Simulation summary

compound; space group; functional; mean distance from Mo to its 5 nearest neighbours [Å]; mean distance from Cr to its 5 nearest neighbours [Å]
W2CrMoO12; Cm; rVV10; 1.944; 1.823